According to rev-vdW-DF2, an ordered monolayer of the thiol C11H24OS (R-SH → RS* + ½ H2, R = 11-hydroxyundecyl) on bare Cu(111) (3.64 molecules per nm², 1 per cell) (remark: not checked against measurements; without the metal adatoms that real thiolates bind) has an average reaction energy per adsorbate (uncoated surface and gas as reference, negative = favourable) of -2.10 eV and a reaction energy per unit area relative to the uncoated surface and gas-phase molecules (negative = favorable) of -7.6 eV/nm². At the r²SCAN+rVV10//rev-vdW-DF2 level, the loss of one Si atom from adsorbed SiOH to the Mo(110) surface, leaving OH* and Si* (remark: the same calculation in rev-vdW-DF2 missed its lab check) shows a barrier height from the adsorbed reactant to the transition state of 0.96 eV. At the HSE06 on r²SCAN+rVV10 geometries level, neodymium- and tantalum-doped TiO2 anatase (1 Nd and 1 Ta in place of titanium in 8 formula units) (lowest-energy configuration found, zero stress, space group P1) (remark: not checked against measurements; 4f levels left out) shows a calculated bandgap of 3.77 eV. At the rev-vdW-DF2//r²SCAN+rVV10 level, NH on hydroxylated anatase TiO2(001) with 4.7 terminal OH per nm² (coverage 0.78 per nm², reacted: NH2 (with H from the surface, on O)) (remark: not checked against measurements; the real surface's reconstruction is left out; other products may be lower) shows a reaction energy for chemisorption from the gas, with reaction at the surface (negative = exothermic) of -2.41 eV. According to rev-vdW-DF2//r²SCAN+rVV10, the reaction [C4H9S]* + WF6 → F* + [C4H9S]WF5 at a full inhibitor layer of butanethiol (bound by BuSH → C4H9S* + ½ H2; 5.6 per nm²), less one molecule per cell, on pristine TiN(100) (surface cell area 1.78 nm²) (remark: not checked against measurements; an unconfirmed saddle; the reference layer relaxed to a lower form) has an ETS relative to the separated reactants of 0.27 eV and an activation energy from the adsorbed state of 0.74 eV. According to CCSD(T)//PBE0-D3(BJ), the gas-phase reaction SiH3Cl → SiH3 + Cl has a ΔH_diss(298 K) of the bond of 447.8 kJ mol⁻¹. According to CCSD(T)//ωB97X-D3(BJ), the gas-phase dissociation SnMe2Br2 → SnMeBr2 + CH3 (remark: not checked against measurements) has a bond dissociation energy (BDE) at 0 K of 2.89 eV. At the DFT-r2SCAN level, Ge-doped 4H-SiC (P6₃mc, 1.3×10²¹ cm⁻³, 2.78% of Si sites substituted) (periodic array of neutral dopants, site beside 4 C (hexagonal), at the undoped r2SCAN lattice, site symmetry 3m) (remark: not checked against measurements; another form is close in energy, and other methods may prefer it) shows a ⟨dNN⟩ around Ge of 1.956 Å, a minimum nearest-neighbour distance of Ge of 1.953 Å, a longest bond length around Ge of 1.965 Å, a Ge off-center displacement of 0.00 Å, an average bond length of the replaced host atom before doping of 1.888 Å and an average linear lattice strain if the cell were allowed to relax of 0.138 %. At the DD-r²SCAN level, the N(Ge)–H(i) center in germanium-I (most stable configuration of each charge state) shows a defect relaxation volume for q = 0 of -10.4 Å3, a dE_f/dε for biaxial strain in the (001) plane, tension positive, q = 0 of 63 meV/%, a strain derivative of the defect formation energy for uniaxial stress along [110] (tensile strain positive), charge state 0, minimum over defect orientations of -33 meV/% and a strain derivative of the defect formation energy for uniaxial stress along [110] (tensile strain positive), charge state 0, maximum over defect orientations of 94 meV/%. At the RPBE ΔSCF on r²SCAN+rVV10 geometries level, a C atom (bonded to 3 H and C; one of 2 alike) of intact adsorbed acetylacetone (enol) on clean (010)-oriented NiSi surface (Pnma convention, b shorter than a and c) (at a coverage of 0.89/nm²) (remark: not checked against measurements; the thin slab distorts; the surface is metastable, as it has a lower form) shows a core-level C 1s binding-energy shift (relative to C bonded to 3 H and C in gaseous Hacac, 1.50 Å from its heavy neighbour, after adding the adsorbate-free surface's work function) of -1.12 eV. According to r²SCAN ΔSCF on HSE06 geometries, an O atom (bonded to 1 Si at 1.59 Å and 1 Al at 1.78 Å with an angle of 132°; 2.7 Å from the defect's centre; 1.3 Å into the amorphous SiO2 from the interface) at an O vacancy (charge 0; 1.2 Å into the amorphous Al2O3 from the interface) in a stack of amorphous SiO2 with an amorphous Al2O3 overlayer (remark: atoms' shifts narrowly missed their lab check; one small model of the interface; includes this model's interface dipole) has an O 1s CLS vs. mean BE inside defect-free a-Al2O3 of -1.12 eV. At the RPBE//rev-vdW-DF2 level, W(N(CH3)2)2 adsorbed on W(110) (remark: the same calculation in rev-vdW-DF2 missed its lab check) shows an E_f (vs. W(s), CH4(g), NH3(g), H2(g)) of 3.90 eV.